crystal  symmetry  system  functional  work function [eV]
monoclinic RuRa3O6  No. 12  (111) slab  r²SCAN  4.38
orthorhombic Mo7Ta  No. 71  (105) slab  r²SCAN  3.89
orthorhombic SnNiNd  No. 62  (101) slab, nonmagnetic calculation  r²SCAN  2.86
Sc3Cu2Ga  P-3m1  (01-12) surface  r²SCAN  3.34
Pt7InSi2  I4/mmm  (116) surface  r²SCAN  5.19
orthorhombic V2LiN3  No. 63  (001) slab  r²SCAN  3.92
monoclinic Ta2TiC2  No. 15  (11-1) slab  r²SCAN  3.56
Sr3Ni2H9  P-3m1  (0001) surface  r²SCAN  1.49
monoclinic V3Ta2C4  No. 12  (001) slab  r²SCAN  3.59
gamma-AlTi  -  (101) slab  r²SCAN  4.33
orthorhombic BiCo5Y12  No. 71  (011) slab  r²SCAN  3.35
Mn3P  I-4  (110) surface  r²SCAN  3.85